rhombohedral Ba2PI [R-3m, no. 166], (11-20)-oriented surface, 7.0 Å thick film by HSE12+SOC -> CBM depth below vacuum 1.9 eV
monoclinic Hf3Pt2Se10 [C2/m, no. 12] by SevenNet-0+D3(BJ) (machine-learned potential) -> cell volume per atom 22 A^3/atom
LaRhSn3 [I4mm], (100) surface, 7.1 Å film by DFT-HSE06 -> work function 4.1 eV
cubic TiMnRhSn [F-43m, no. 216], neutral Sn vacancy, 32 atoms per supercell, pure elements as reference by DFT-PBEsol -> E_form 4.1 eV
tetragonal Co2PtSi2 [P4/mbm, no. 127] by DFT-PBEsol -> DOS within ~0.2 eV of E_F 0.589 states/eV per atom, Voigt–Reuss–Hill shear modulus 88.46 GPa, Young's modulus (Voigt–Reuss–Hill average) 236.9 GPa, elastic constant C11 377.1 GPa, elastic constant C12 209.0 GPa, elastic constant C13 152.5 GPa
triclinic CuBiMo2O8 [P1, no. 1], neutral interstitial Bi, 36 atoms per supercell, pure elements as reference by DFT-HSE06 (remark: doubtful: the cell isn't fully relaxed) -> E_form 1.5 eV
tetragonal Pt4Pd3Sb [I4/mmm, no. 139], (1 0 0)-oriented surface, 9.9 Å thick film by DFT-PBEsol -> E_surf 1.8 J/m2
triclinic K2H2SSe [P-1, no. 2] by DFT-PBEsol -> orientationally averaged effective hole mass (harmonic average) 0.880 m₀, median photon energy of the optical transitions 7.344 eV
orthorhombic Ca2MgSe3 [Immm, no. 71], (1 0 0)-oriented surface, 6.1 Å thick film by r2SCAN+D3(BJ)-ATM -> computed electronic band gap 0.9 eV
elpasolite Cs2NaBiF6 [Fm-3m, no. 225], neutral interstitial H, supercell of 30 atoms by MS1 -> total magnetization of the cell 0.998 Bohr magnetons, largest on-site spin moment 0.404 Bohr magnetons
hexagonal Mn3Fe3Ge2 [P-6m2, no. 187] by HISS (remark: doubtful: the cells may be in different spin or electronic states, so their differences needn't come from the stated change) -> DOS within ~0.4 eV of E_F 0.248 states/eV per atom, degree of spin polarisation around E_F -3.55 %, largest on-site spin moment 4.010 Bohr magnetons
CuCr2O4 [Fd-3m], neutral O vacancy, 28-atom cell, from the pure elements by DFT-r2SCAN -> E_form 4.5 eV
SnSi3C2Ge2 [P3m1], In substituting for Si (next to 3 C and 1 Ge), 1 in 12 by DFT-r2SCAN -> a-axis length 3.625 Å, unit-cell parameter c 12.16 Å, mean dopant-site bond length (CN = 4) 2.422 Å, lattice volume change on a per-atom basis 1.748 %
NbMoSe4 [C2/m], sheet, 3 layers by DFT-r2SCAN -> DOS within ~0.2 eV of E_F 0.547 states/eV per atom
trigonal Ni2CuIn2 [P3m1, no. 156] by DFT-PBEsol (remark: without LO-TO splitting) -> top zone-centre optical mode 258 cm^-1
tetragonal Fe2Co2Pd [I4/mmm, no. 139] by PET-OMat-S (machine-learned potential) -> lowest zone-centre optic mode frequency (negative when imaginary) 120.8 cm^-1
BaZrN2 [P4/nmm], (100) surface, 10.3 Å film by DFT-HSE06 -> E_surf 1.1 J/m2
CaAg2Se2 [P-3m1], (11-20) surface, 4.3 Å film by DFT (LDA) -> ionization potential 5.1 eV
triclinic MgPb3Sn2Te6 [P-1, no. 2], neutral Te vacancy (next to 2 Mg, 3 Pb and 1 Sn), 36 atoms per supercell, pure elements as reference by AM05 (remark: doubtful: it includes the strain energy of another functional's geometry) -> E_form 2.3 eV
tetragonal ordered Hg0.5Zn0.5Se0.5Te0.5 [P-4m2, no. 115], Li-on-Zn substitution (next to 4 Se), 1 of 8 replaced by DFT-r2SCAN -> a-axis length 4.318 Å, unit-cell parameter c 12.33 Å, mean dopant-site bond length (CN = 4) 2.543 Å, lattice volume change on a per-atom basis -0.136 %
tetragonal TiTaSi [P4/nmm, no. 129], (1 0 1)-oriented surface, 9.6 Å thick film by DFT-HSE06 -> DOS within ~0.2 eV of E_F 0.618 states/eV per atom
FeBi2HfO6 [P21/c] by DFT-r2SCAN -> largest on-site spin moment 3.537 Bohr magnetons
hexagonal Mg2Ni3In [P63/mmc, no. 194], neutral Ni vacancy, 36 atoms per supercell, pure elements as reference by PET-OMat-S (machine-learned potential) -> E_form 1.0 eV
monoclinic Pt2CuS4 [P2/m, no. 10], Pd-on-Cu substitution, 1 of 4 replaced by DFT-HSE06 -> ΔE_sub 0.9 eV
PdCuZnAl, (110) film, approx. thickness 11 Å, In instead of the outermost Al by HSEsol -> work function 4.6 eV
tetragonal Ta3VW2 [P4/mmm, no. 123], (1 1 0)-oriented surface, 4.5 Å thick film by DFT-r2SCAN -> average nearest-neighbour interatomic distance 2.595 Å, geometric slab thickness excluding atomic radii 2.166 Å, minimum distance between any two atoms 2.541 Å
CdHgSSe [Pmn21], (100) surface, 8.5 Å film by DFT-HSE06 -> average nearest-neighbour interatomic distance 2.522 Å, geometric slab thickness excluding atomic radii 6.928 Å, minimum distance between any two atoms 2.469 Å
monoclinic ordered Ga0.625Al0.375As0.25Sb0.75 [Pm, no. 6], neutral Ga on the Sb site (site 6 of 6), supercell of 32 atoms by GAM -> computed energy gap between occupied and unoccupied states 0.000 eV
hexagonal Y2Rh3Si [P63/mmc, no. 194], (10-10)-oriented surface, 14.2 Å thick film by DFT-PBEsol -> work function 3.3 eV
hexagonal Ti2TaCu6 [P6/mmm, no. 191], (11-20)-oriented surface, 10.9 Å thick film by SG4 -> work function 4.8 eV
hexagonal Hf2CSb [P63/mmc, no. 194], neutral Hf vacancy, 32 atoms per supercell, pure elements as reference by DFT-PBEsol -> E_form 4.0 eV
orthorhombic SrPtZn [Pnma, no. 62], (0 1 0)-oriented surface, 6.7 Å thick film by HSE03+SOC -> DOS within ~0.2 eV of E_F 0.335 states/eV per atom